Calculated properties

1. low-density amorphous InGaZnO4 (4.75 g/cm³), O atom (bonded to 2 In and 1 Ga; 2.07 Å from the defect) at an O vacancy (charge +2; the missing O was bonded to 2 In and 1 Ga; nearest metals In at 1.9 Å, In at 2.5 Å, Ga at 2.7 Å, Ga at 3.4 Å and In at 3.8 Å): r2SCAN (remark: such values missed their lab check; a learned potential made the glass) electric quadrupole coupling constant C_Q of the O-17 nucleus 6.84 MHz, quadrupole asymmetry parameter η 0.06